formula  space group  theory  result
La3NpO4Cl4  P4mm, No. 99  r²SCAN+U  La 5d electron count per atom (filled states) 1.2; normalized first moment of the occupied La 5d projected density of states about the VBM -4.57 eV; La 4f electron count per atom (filled states) 0.2; normalized first moment of the occupied La 4f projected density of states about the VBM -3.64 eV; Np 6d electron count per atom (filled states) 1.2; normalized first moment of the occupied Np 6d projected density of states about the VBM -4.64 eV
GdBrF2  R-3m, No. 166  r²SCAN+rVV10  shortest Gd–F distance 2.29 Å; shortest Gd–Br distance 3.03 Å
NbNiTe2  P21/c  r²SCAN+rVV10  D(E_F) 0.44 per eV per atom
CsSc5S8  C2/m, No. 12  DFT (r2SCAN)  Cs 5p electron count per atom (filled states) 6.0; normalized first moment of the occupied Cs 5p projected density of states about the VBM -7.71 eV; Sc 3d electron count per atom (filled states) 1.6; S 3p electron count per atom (filled states) 4.8; normalized first moment of the occupied S 3p projected density of states about the VBM -2.00 eV